DFT results

crystal & symmetry & system & theory & remark & result \\
\hline
In$_{3}$Al$_{3}$P$_{4}$Sb$_{2}$ & P1 & neutral $\mathrm{Sb_{i}}$, 48-atom cell & DFT (r2SCAN) & - & net spin moment of the cell 1 μB; largest spin moment on one atom 0.196 μB \\
Ba$_{6}$ZrS$_{8}$ & Fm$\bar{3}$m & $\mathrm{As_{S}}$ (5-fold site), 1 in 16 & DFT (r2SCAN) & - & net spin moment of the cell 1 μB; largest spin moment on one atom 0.503 μB \\
NaLaS$_{2}$O$_{8}$ & P$\bar{1}$ & $\mathrm{Sr_{La}}$, 1 in 4 & DFT (r2SCAN) & - & net spin moment of the cell 1 μB; largest spin moment on one atom 0.064 μB \\
Ga$_{4}$Al$_{2}$PAs$_{5}$ & Pm & neutral $\mathrm{V_{Al}}$ (site 2 of 2), 24-atom cell & DD-PBE0 & doubtful & net spin moment of the cell 0.256 μB; largest spin moment on one atom 0.067 μB \\
ordered Ga$_{0.75}$Al$_{0.25}$Sb & P$\bar{4}$m2 & neutral $\mathrm{F_{i}}$, 32-atom cell & DFT-PBEsol & doubtful & net spin moment of the cell 0.332 μB; largest spin moment on one atom 0.078 μB \\
geikielite (MgTiO$_{3}$) & R$\bar{3}$ & $\mathrm{Ta_{Mg}}$, 1 in 14 & BEEF-vdW & - & net spin moment of the cell 3 μB; largest spin moment on one atom 0.459 μB \\
ordered InSe$_{0.75}$S$_{0.25}$ & P3m1 & $\mathrm{Br_{Se}}$ (site 3 of 3), 8.33% Br & vdW-DF-C09 & doubtful: the moment doesn't fit the electron count, so bands are partly filled on this k-mesh & net spin moment of the cell 0.555 μB; largest spin moment on one atom 0.082 μB \\
Li2CdSiO4 & Pmn21 & Bi substituting for Si, 1 in 4 & DFT-PBEsol & - & net spin moment of the cell 0.942 μB; largest spin moment on one atom 0.181 μB \\
Rb2OsO2F4 & C2/m & N substituting for O, 1 in 8 & DFT-PBEsol & - & net spin moment of the cell 0.990 μB; largest spin moment on one atom 0.439 μB \\
CdZnGeO$_{4}$ & Cm & neutral $\mathrm{F_{i}}$, 28-atom cell & r2SCAN+rVV10 & - & net spin moment of the cell 1 μB; largest spin moment on one atom 0.142 μB \\
Hf$_{2}$MnIr & Fm$\bar{3}$m & $\mathrm{Ni_{Ir}}$, 1 in 8 & hybrid DFT (HSE06) & doubtful & net spin moment of the cell 1.872 μB; largest spin moment on one atom 1.148 μB \\
Ti$_{2}$AgAl$_{3}$ & R$\bar{3}$m & $\mathrm{Si_{Al}}$, 1 in 12 & r2SCAN+D3(BJ) & doubtful & net spin moment of the cell 6.009 μB \\
Ag2CdSiSe4 & I-42m & Cu substituting for Cd, 1 in 4 & DFT-PBEsol & doubtful & net spin moment of the cell 0.001 μB; largest spin moment on one atom 0.000 μB \\
Ni$_{7}$Sn & Fm$\bar{3}$m & $\mathrm{Mn_{Ni}}$ (next to 12 Ni), 1 in 28 & LDA (VWN) & doubtful & net spin moment of the cell 7.977 μB \\
YCo$_{2}$In & Pmma & $\mathrm{Ag_{In}}$, 1 in 8 & DFT (r2SCAN) & doubtful & net spin moment of the cell 26.72 μB \\
Ca$_{3}$ZnMnO$_{6}$ & R$\bar{3}$c & $\mathrm{In_{Zn}}$, 1 in 4 & AM05 & not the ground state & net spin moment of the cell 11 μB; largest spin moment on one atom 2.240 μB \\